We ran PBEsol+D3(BJ) on Ga4PBi3 in P-43m and found that its density of states N(E) averaged over approximately E_F ± 0.4 eV is 0.098 states/eV per atom.
We ran SCAN+rVV10 on Hf substituting for Nb (8-fold site) in Nb6Fe7 in R-3m (16.7% Hf) and found that its density of states N(E) averaged over approximately E_F ± 0.4 eV is 0.890 states/eV per atom, its DOS spin polarization near E_F is -7.23 %, its M_tot per cell is 9.903 μB and its max. atomic spin moment m_s is 1.973 μB.
When a Cu_Co center in CoAlSi in F-43m (1 in 8) is calculated with SOGGA, the density of states N(E) averaged over approximately E_F ± 0.4 eV is 0.579 states/eV per atom.
We ran vdW-DF3-opt2 on Y3Cu2Ga7 in C2/m and found that its density of states N(E) averaged over approximately E_F ± 0.4 eV is 0.333 states/eV per atom.
We ran MS-B86bl on HfPtSe3Te in C2/m and found that its density of states N(E) averaged over approximately E_F ± 0.4 eV is 0.216 states/eV per atom.
We ran WC on HfV5 in P2/m and found that its density of states N(E) averaged over approximately E_F ± 0.4 eV is 1.581 states/eV per atom.
When NbAuIn in P63/mmc is calculated with LDA, the density of states N(E) averaged over approximately E_F ± 0.4 eV is 0.921 states/eV per atom.
When an In_Bi center in YbAgBi in P63mc (1 in 12) is calculated with r²SCAN (remark: doubtful: the average over energy may be far from the value at the Fermi level itself, and can even change the other way), the density of states N(E) averaged over approximately E_F ± 0.4 eV is 4.996 states/eV per atom.
When MgAu5Bi in P4/mmm is calculated with vdW-DF-cx, the density of states N(E) averaged over approximately E_F ± 0.4 eV is 0.352 states/eV per atom.
When a Fe_Co center in Ti4Co in I4/m (1 in 5) is calculated with HSEsol, the density of states N(E) averaged over approximately E_F ± 0.4 eV is 0.823 states/eV per atom.
When a neutral V_Sr center in Sr2Pd3AgBi4 in P-4m2 (30-atom cell) is calculated with r²SCAN, the density of states N(E) averaged over approximately E_F ± 0.4 eV is 0.458 states/eV per atom.
We ran r2SCAN+rVV10 on Ir substituting for Rh in RhPt3 in I4/mmm (1 in 8) and found that its density of states N(E) averaged over approximately E_F ± 0.4 eV is 1.506 states/eV per atom.
When a Pt_Pd center in PdNi4Cu3 in P2/c (1 in 4) is calculated with WC, the density of states N(E) averaged over approximately E_F ± 0.4 eV is 1.239 states/eV per atom, the M_tot per cell is 7.712 μB and the max. atomic spin moment m_s is 0.493 μB.
We ran HISS on CaY2Cu2Al7 in R-3m and found that its density of states N(E) averaged over approximately E_F ± 0.4 eV is 0.290 states/eV per atom.
We ran r²SCAN on Sr5Ir3O12 in P-62m and found that its density of states N(E) averaged over approximately E_F ± 0.4 eV is 0.516 states/eV per atom.
We ran HSE06 on a neutral Ni_Ge center in Sr2NiGe in R3m (28-atom cell) and found that its density of states N(E) averaged over approximately E_F ± 0.4 eV is 0.612 states/eV per atom.
We ran r²SCAN on CaZrP2 in R-3m and found that its density of states N(E) averaged over approximately E_F ± 0.4 eV is 0.130 states/eV per atom.
When Ta2W2Mo3P7 in P3m1 is calculated with vdW-DF (remark: doubtful), the density of states N(E) averaged over approximately E_F ± 0.4 eV is 0.365 states/eV per atom.
When a Ta_Y center (next to 3 N) in Y8CN3 in R-3m (1 in 32) is calculated with MVS, the density of states N(E) averaged over approximately E_F ± 0.4 eV is 0.581 states/eV per atom.
We ran r2SCAN+rVV10 on Zr2Fe2In in P4/mbm and found that its density of states N(E) averaged over approximately E_F ± 0.4 eV is 0.700 states/eV per atom, its DOS spin polarization near E_F is -9.01 % and its max. atomic spin moment m_s is 2.318 μB.
We ran GGA-PBEsol on a sheet of NbSn2S6 and found that its density of states N(E) averaged over approximately E_F ± 0.4 eV is 0.283 states/eV per atom.
We ran LDA on a Bi_Sn center in ScFe2SnO6 in R3 (1 in 4) and found that its density of states N(E) averaged over approximately E_F ± 0.4 eV is 0.650 states/eV per atom, its DOS spin polarization near E_F is 1.87 %, its M_tot per cell is 0.201 μB and its max. atomic spin moment m_s is 3.549 μB.
When Te substituting for Se (site 1 of 3) in Ta5Se8 in C2/m (1 in 16) is calculated with GGA-PBEsol, the density of states N(E) averaged over approximately E_F ± 0.4 eV is 0.548 states/eV per atom.
We ran SCAN+rVV10 on Ag12In2Sn in I4/m and found that its density of states N(E) averaged over approximately E_F ± 0.4 eV is 0.258 states/eV per atom.
When a neutral Cu-on-Al antisite (14-fold site) in Rh4CuAl3 in Pmmm (32-atom cell) is calculated with BEEF-vdW, the density of states N(E) averaged over approximately E_F ± 0.4 eV is 0.476 states/eV per atom.
We ran GGA-PBEsol on α-stannous oxide and found that its density of states N(E) averaged over approximately E_F ± 0.4 eV is 0.053 states/eV per atom.
When Mn5Al8 in R3m is calculated with optPBE-vdW, the density of states N(E) averaged over approximately E_F ± 0.4 eV is 0.688 states/eV per atom, the DOS spin polarization near E_F is -9.71 % and the max. atomic spin moment m_s is 0.858 μB.
When an Y_Sr center in Ba5Sr4Ca4 in P-1 (1 in 8) is calculated with BEEF-vdW, the density of states N(E) averaged over approximately E_F ± 0.4 eV is 1.475 states/eV per atom.
When a neutral Ge_Sc center (next to 3 As and 3 Te) in Sc6GeAs2Te3 in P-1 (36-atom cell) is calculated with HSE06, the density of states N(E) averaged over approximately E_F ± 0.4 eV is 0.287 states/eV per atom.
We ran rVV10 on S substituting for Se (next to 2 Mo and 1 Ta) in TaMoSe4 in Pmma (1 in 16) and found that its density of states N(E) averaged over approximately E_F ± 0.4 eV is 0.584 states/eV per atom.
When YAuAgAl in F-43m is calculated with HSE06, the density of states N(E) averaged over approximately E_F ± 0.4 eV is 0.293 states/eV per atom.
We ran HISS on VFeMo6B8 in Cm and found that its density of states N(E) averaged over approximately E_F ± 0.4 eV is 0.302 states/eV per atom, its DOS spin polarization near E_F is -5.10 % and its max. atomic spin moment m_s is 3.181 μB.